Crystal & Method & Nearest-neighbour distance to Ir at the saddle point for the most facile hop [Å] & Height above the topmost atom of the clean surface at the saddle point of the lowest-barrier hop [Å] & Bader charge at the saddle point for the most favorable hop [e] & Absolute Hirshfeld spin moment of the adatom at the saddle point of the easiest hop [μ_B] \\
\hline
single tantalum adatom on iridium (111) subjected to 3% in-plane biaxial compression & r2SCAN+rVV10 & 2.33 & 1.90 & 1.22 & 0.00 \\